DFT-r2SCAN run on InGaZnO4 (R3m) with Sb on 11.1% of the Ga sites (1.4×10²¹ cm⁻³), crystal with Ga and Zn in separate layers, periodic array of neutral dopants, at the undoped r2SCAN lattice, site symmetry m, no spin-orbit coupling (remark: not checked against measurements; another form is close in energy, and other methods may prefer it) finished: average energy of the Sb p-derived conduction-band level, referenced to the valence band maximum = 4.54 eV, bottom of the Sb p level in the conduction band (above the valence band edge) = 4.34 eV, maximum energy of the Sb p level in the conduction band, relative to the valence band maximum = 5.14 eV, filling of the Sb p level in the conduction band = 0.0 %, share on Sb of the Sb p level in the conduction band = 34 %
PBEsol ΔSCF on r2SCAN+rVV10 geometries run on α-quartz SiO2(10-10) bearing 7.6 vicinal Si-OH per nm², surface O atom (bonded to H and Si, and to Al of the adsorbate; donating an H bond to O; level with the adsorbate-free surface's top heavy atom) beside intact adsorbed AlMe3, adsorption density 0.76 nm⁻² (remark: its lab check passed, but had no case like this) finished: O 1s core-level binding energy (CLBE, from the surface's pre-adsorption vacuum level, aligned to one measured peak) = 538.80 eV, ΔEB(O 1s) relative to the substrate line = 0.72 eV
DFT-HSE06 run on 4H-silicon carbide, K_Si defect, +1 charge state with 2 unpaired electrons, at the Si k site of the 4H polytype (remark: from a small supercell, whose images affect the defect strongly) finished: on-site IFC of K (softest axis) = 9.6 eV/Å², middle eigenvalue of the on-site force-constant matrix of K = 9.6 eV/Å², on-site spring constant k_max of potassium in the direction of greatest stiffness = 10.1 eV/Å²
DFT-r2SCAN run on amorphous InZnO_x (In/Zn = 1/5), Zn atom (bonded to 4 O; 3.97 Å from the defect) at an O vacancy (charge 0; the missing O was bonded to 4 Zn; nearest metals Zn at 1.6 Å, Zn at 1.8 Å, Zn at 1.8 Å, Zn at 2.2 Å and Zn at 2.7 Å) (remark: not checked against measurements; a learned potential made the glass; it may ionize in a larger cell; with the core hole its sign may differ) finished: Zn 1s binding energy shift in the initial-state approximation, relative to the Zn mean in the pristine film = 0.36 eV, change in the atom's initial-state Zn 1s binding energy on introducing the defect = -0.01 eV
rev-vdW-DF2 run on atomic P adsorbed on the Al/Cu-terminated (001) surface of η2-CuAl (axis setting b < c < a), slab area 1.23 × 10⁻¹⁴ cm² per cell finished: eΦ at an adsorbate coverage of 4.9 per nm² = 5.09 eV, layer-averaged Bader charge of the adsorbates at a surface density of 4.9 nm⁻² = -1.39 e
DFT-r2SCAN run on cubic AlGa3P4 [P-43m, cubic], N_i defect, alloy with an ordered atomic arrangement (remark: the spin is unsure; a lower state may be missing) finished: number of unpaired spins in charge state +2 = 1, number of unpaired spins in charge state 0 = 1, number of unpaired spins in charge state -1 = 0.0, on-site magnetic moment of N in the +2 charge state, integrated over the PAW sphere = 0.28 μ_B, on-site magnetic moment of N in the 0 charge state, integrated over the PAW sphere = 0.08 μ_B
LC-ωPBE-D3(BJ)/SMD//B3LYP-D4 run on Si–Si hydrolysis of SiH(OH)2-SiH3 (silicon cluster model, aqueous, NH3-assisted), associative pathway, 3 additional explicit waters, etchant concentration 1 mol/L (remark: this method missed its lab check) finished: Gibbs free energy of the reactant complex relative to the separated reactants at 25 °C = 12.5 kJ/mol, Gibbs free energy at 25 °C of adduct intermediate Int1 referenced to the infinitely separated reactants = 55.4 kJ/mol, relative Gibbs energy of the adduct INT2 (25 °C, separated reactants as zero) = 44.8 kJ/mol, ΔG(TS3) vs. separated reactants, Si–Si bond breaking, T = 25 °C = 64.0 kJ/mol, Gibbs energy at 25 °C of the third reaction intermediate (bond broken, new group bonded to the center) minus that of the separated reactants = 32.7 kJ/mol, fourth transition-state free energy with respect to infinitely separated reactants (hydrogen transfer, 25 °C) = 33.2 kJ/mol
PBEsol on r2SCAN geometries run on monoclinic HfO2(010) slab contacted on both sides by TiN(001), with a surplus of 7.5 O atoms nm⁻², O vacancy (4.1 Å into the monoclinic HfO2(010) from the electrode's outer plane; nearest its centre are O at 0.2 Å, Hf at 2.0 Å and Hf at 2.0 Å) in a stack (remark: atoms' shifts narrowly missed their lab check; one small model of the interface; includes a wider rearrangement of the stack; atoms move off their sites; the defect has rebonded away from its first site; a lower structure may be missing) finished: defect-induced initial-state O 1s binding-energy shift for one atom 3.5 Å from the defect center (lower-valued of 2 site types at that distance) = 0.03 eV, defect-induced initial-state O 1s binding-energy shift for one atom 3.5 Å from the defect center (higher-valued of 2 site types at that distance) = 0.20 eV, defect-induced initial-state Hf 4f core-level shift for one atom 3.5 Å from the defect center = 0.08 eV, defect-induced initial-state O 1s core-level shift for one atom 3.6 Å from the defect center = 0.04 eV, defect-induced initial-state O 1s core-level shift for one atom 3.7 Å from the defect center = 0.02 eV
DFT-HSE06 run on monoclinic zirconium dioxide, F_O–Si_Zr complex, charge 0, spin 1/2, on the O site with 4 Zr at a mean 2.21 Å, about C1 symmetry, nucleus: O with 1 Si at 1.67 Å and 2 Zr at 2.13 to 2.20 Å, 1.67 Å from the atom with the most spin (remark: this charge is never the stable one) finished: p contribution to the site's PAW-sphere spin magnetisation = 0.045 electrons
DFT-r2SCAN run on O vacancy near the Al2O3/As-terminated In0.5Ga0.5As(001) interface, 5.2 Å into the amorphous Al2O3 from interface 2, the lower As-terminated (001) face of In0.5Ga0.5As against Al2O3, at a site bonded to 3 Al (remark: one site in one model; shallow levels aren't counted) finished: stable charge state q for EF anywhere in the In0.5Ga0.5As band gap = 0.00 e
DD-PBE0 on HSE06 geometries run on wurtzite aluminum nitride [P6_3mc, hexagonal], B_Al–Ge_Al complex, charge 0, spin 1/2, about C1 symmetry, nucleus: Al with 4 N at 1.88 to 1.89 Å, 3.18 Å from the atom with the most spin (remark: this charge is never the stable one; the isotropic part lacks core polarization) finished: ²⁷Al Fermi contact coupling A_iso = 16.5 MHz, ²⁷Al anisotropic hyperfine constant b (A∥ = a + 2b) = 1.37 MHz
DFT-HSE06 run on tetragonal hafnium silicate [I4_1/amd, tetragonal], F_O–Ti_Hf complex, minimum-energy configuration at every charge state (remark: not checked against measurements) finished: (0/1−) thermodynamic transition level above the valence band edge = 5.81 eV, dε(0/-1)/dP, referenced to the VBM = 42 meV/GPa, pressure coefficient of the energy separation from the (0/-1) level up to the CBM = -18 meV/GPa
DFT-r2SCAN run on cubic platinum dialuminide [Fm-3m, cubic], potassium diffusing by the vacancy mechanism, on the Al sublattice, in a pair with one Al vacancy finished: Bader charge on K at the saddle point = 0.71 e, K magnetic moment at the saddle point = 0 μ_B, relaxation volume at the saddle point = 9.9 Å3, shortest K–Pt separation in the transition-state geometry = 2.91 Å, shortest K–Al separation in the transition-state geometry = 3.20 Å
DFT-r2SCAN run on an extra Zr atom in amorphous Si3N4, charge 0, mean over cells (remark: a learned potential made the glass; the guest binds to a flaw of the glass in some cells) finished: q_Bader(Zr) at the starting point of migration = 2.11 e, net spin moment at the start of migration = 0.0 μ_B, NN distance of Zr (initial state, IS, of the migration path) = 2.12 Å, strain energy of the glass in the initial state of migration = 8.25 eV
RPBE//rev-vdW-DF2 run on C–O bond scission in CO* to give C* and O* on Ru(0001) at a precoverage of 11.8 F/nm², slab area 1.02 × 10⁻¹⁴ cm² per cell (remark: the barrier may be far too high, as the path may not begin at the reactant's lowest pose) finished: intrinsic activation energy of the surface step, from the adsorbed reactant = 4.07 eV, ETS − E(separately adsorbed products) = 1.67 eV, apparent activation energy relative to the gas-phase reactant = 3.19 eV, difference in gas-referenced transition-state energy between the covered and clean surfaces (covered − clean) = 2.42 eV
DFT (LDA) run on sphalerite-type Zn0.67Mg0.33O with Ti occupying 4.17% of the cation sublattice and compensating vacancies occupying 4.17% of it, zero stress, one Zn28Mg16Ti2O48 special quasirandom structure (SQS) (remark: not checked against measurements) finished: unit-cell dimension a = 4.512 Å
HSE06 on r2SCAN geometries run on amorphous form of In2O3, O atom (of those within 4 Å) whose 1s level changes most at an O vacancy (charge +2) (remark: such values missed their lab check; a learned potential made the glass; some sites aren't minima in HSE06; some sites include a lasting rearrangement of the glass) finished: average absolute ¹⁷O quadrupole coupling constant C_Q for 29 sites = 4.02 MHz, minimum magnitude of the ¹⁷O quadrupolar coupling constant C_Q over 29 sites = 0.81 MHz, highest absolute value of C_Q(¹⁷O) across 29 sites = 6.81 MHz, 1σ width of the distribution of oxygen-17 quadrupolar coupling (C_Q) magnitudes over 29 sites = 1.71 MHz, size of the quadrupole coupling C_Q of ¹⁷O, mean over the 17 sites where it's bonded to 3 In = 5.09 MHz, size of the quadrupole coupling C_Q of ¹⁷O, mean over the 11 sites where it's bonded to 4 In = 2.53 MHz
DD-RSH-CAM run on cubic Al3InP4 [P-43m, cubic], Ru_Al defect, alloy with an ordered atomic arrangement (remark: a charge may not be stable) finished: minimum stable charge state = -2 e
r2SCAN+rVV10//rev-vdW-DF2 run on CH3CH2OH(ads) → CH2CH2OH(ads) + H(ads) on Mo(110) at a PF3 precoverage of 3.6 nm⁻², slab area 1.12 × 10⁻¹⁴ cm² per cell (remark: the same calculation in rev-vdW-DF2 missed its lab check on clean surfaces' barriers) finished: intrinsic activation energy of the surface step, from the adsorbed reactant = 0.55 eV, ETS − E(separately adsorbed products) = 1.27 eV, difference in gas-referenced transition-state energy between the covered and clean surfaces (covered − clean) = -0.29 eV
ωB97M-V/SMD//B3LYP-D4 run on Si-O bond rupture in the Si(CH2SiH3)(OH)2-OSiH3 model cluster by H3PO4-assisted water attack in aqueous solution, representing a low-k film or a silane monolayer, associative pathway, 3 additional explicit waters, etchant concentration 1 mol/L (remark: this method missed its lab check) finished: Eel(reactant complex) − Eel(separated reactants) = -45.9 kJ/mol, electronic energy of the first transition state (Si–O bond formation with 3 hydrogen transfers) with respect to the isolated reactants = 25.4 kJ/mol, ΔEel(separated reactants → intermediate adduct) = 21.7 kJ/mol, relative electronic energy of transition state 2 (Si-O scission and H transfer, separated reactants as zero) = 22.5 kJ/mol, electronic energy change from the isolated reactants to the product complex = -34.6 kJ/mol
r2SCAN+rVV10//rev-vdW-DF2 run on the reaction PH* → H* + P* on Pt(111) (remark: not checked against measurements) finished: ΔE of reaction with adsorbates at infinite separation = -0.43 eV
r2SCAN+rVV10 run on amorphous TiSi2O6 network, reaction Si-O + NH3 → Si-NH2 + H-O of one molecule with one Si-O bond, for cleavage of an individual 1.66 Å Si–O bond chosen for a low-lying transition state, target Si bearing 4 O, departing O shared by 1 Si and 1 Ti, bridging angle 142° (remark: barely checked against measurements; a learned potential made the glass; other bonds change too; probably about 0.2 eV too low, to judge by coupled cluster on molecules; the search is unsure in glasses with a metal; the highest of 2 saddles; next to no barrier is left with zero-point energy) finished: ETS − E(lowest state of the molecule beside the bond) = 0.03 eV
optB88-vdW//rev-vdW-DF2 run on transfer of one chlorine atom from SiCl4* to the surface, leaving SiCl3*, on Ni/Si-terminated NiSi(111) at an initial coverage of 7.8 Ni* per nm², slab area 1.16 × 10⁻¹⁴ cm² per cell (remark: the same calculation in rev-vdW-DF2 missed its lab check on clean surfaces' barriers; DFT didn't follow the whole path) finished: intrinsic activation energy of the surface step, from the adsorbed reactant = 0.14 eV, apparent activation energy relative to the gas-phase reactant = -0.79 eV
r2SCAN+rVV10 run on methyl-terminated OSG (SiCOH) with Me/Si = 1.0 (Si22C22O33H66 cell), reaction Si-O + CH3OH → Si-OCH3 + H-O of one molecule with one Si-O bond, d(Si–O) = 1.63 Å at a single typical bond before the molecule adsorbs, attacked Si: 3 O, 1 C, leaving O: 2 Si, 148° to the bond (remark: the glass is a bond-switching model) finished: q_Bader(attacked Si) = 3.15 e, Bader charge on the leaving O atom = -1.65 e
ωB97X-D3(BJ) run on reactant complex (RC) of the protolysis RuOF4(g) + CH3OH(g) → RuO(CH3O)F3(g) + HF(g), total electron spin 0 finished: d(Ru–F) for the bond broken by the reaction = 1.86 Å, Ru-F Mayer bond order (bond broken by the reaction) = 0.78, d(H–O) for the bond broken by the reaction = 0.97 Å, H-O Mayer bond order (bond broken by the reaction) = 0.94, Ru–O separation for the bond created by the reaction = 2.31 Å, Mayer bond order (MBO) of the Ru–O bond created during the reaction = 0.36
DD-PBE0 + transition-state theory with r2SCAN prefactors run on amorphous gallium zinc oxide (Ga:Zn = 2:1 in atomic ratio) with interstitial chlorine, avg. over sites (remark: a learned potential made the glass; not checked against measurements; a lower hop is often missed; one hop doesn't show how mobile it is) finished: log10(rate/s⁻¹) of the lowest-barrier Cl hop to a new site, q = -1, T = 100 °C = -5.3, log10(rate/s⁻¹) of the lowest-barrier Cl hop to a new site, q = -1, T = 250 °C = -0.2, log10(rate/s⁻¹) of the lowest-barrier Cl hop to a new site, q = -1, T = 400 °C = 2.6
ωB97M-V/SMD//B3LYP-D4 run on reaction in which H3PO4 cleaves the Ti–N bond of Ti(OH)3-NH2, a model fragment of an oxidised titanium nitride surface, in an aqueous medium, 3 extra explicit H2O, [etchant] = 1 M, incoming ligand coordinates to the metal first (remark: this method missed its lab check; the change with temperature is unreliable; the metal has fewer neighbors than in many solids, so may react far more easily than its film; the metal may hold too few waters; ωB97M-V's barriers on metals are below measured ones) finished: ΔG‡(80 °C, largest rise from reactants or any earlier minimum) = 43.2 kJ/mol, log10 of the Eyring rate constant per bond (s⁻¹) at 80 °C and 1 M etchant = 6.5, ΔG‡(160 °C, largest rise from reactants or any earlier minimum) = 42.4 kJ/mol, log10 of the Eyring rate constant per bond (s⁻¹) at 160 °C and 1 M etchant = 7.8
LAK on r2SCAN geometries run on In-Ga-Zn oxide (amorphous, 1:1:4 metal atomic ratio), O atom (bonded to 1 In and 3 Zn at 1.95 to 2.13 Å), defect-free, melt-quenched sample 6 (remark: such values missed their lab check; a learned potential made the glass) finished: C_Q(¹⁷O) = -3.29 MHz
DFT-r2SCAN run on bromellite (beryllium oxide), vacancy-mediated gallium diffusion on the beryllium sublattice, path: the lowest for long-range travel within one plane, charge -1 (remark: a rival form or path lies close; not checked against measurements) finished: activation volume for migration (positive when the barrier increases with pressure) = 2.6 Å3, rate of change of the diffusion barrier with equibiaxial tensile strain in the (001) plane = 16 meV/%, min. dE_m/dε over orientations (uniaxial stress ∥ [100], tensile ε > 0) = 0 meV/%, maximum strain derivative of the migration barrier over orientations, uniaxial stress along [100] (tensile strain positive) = 15 meV/%
r2SCAN on r2SCAN+rVV10 geometries run on bare Cu(111), intact adsorbed Si(nPr)Cl3, coverage 1.14 per nm² (remark: at best metastable, as a reacted form is lower) finished: WF after adsorption = 4.38 eV
HSE06 ΔSCF on r2SCAN+rVV10 geometries run on clean GaN(10-10) surface, surface N atom (bonded to 3 Ga, and to S of the adsorbate; 0.1 Å above the adsorbate-free surface's top heavy atom) beside reacted SF6 (split into F3S (on N), F (on N) and 2 × F (on Ga)), adsorption density 1.01 nm⁻² (remark: its lab check passed, but had no case like this; other products may be lower) finished: N 1s core-level binding energy (CLBE, from the surface's pre-adsorption vacuum level, aligned to one measured peak) = 402.47 eV, ΔEB(N 1s) relative to the substrate line = 0.68 eV
harmonic transition-state theory on RPBE//rev-vdW-DF2 run on the reaction RhCl(PF3)2* → Rh(PF3)2* + Cl* on Rh(111) precovered with 5.1 C2H5 per nm², 1.57 nm² cell (remark: the barrier may be too high, as the path starts above the reactants' lowest state; no saddle was found on the path; may be too fast, as any rise to the separated fragments isn't counted; the reactant is unbound in this method, so this means little) finished: log10 kf(200 °C) in s⁻¹ = 9.8, log10 kf(300 °C) in s⁻¹ = 10.5, log10 kf(400 °C) in s⁻¹ = 11.0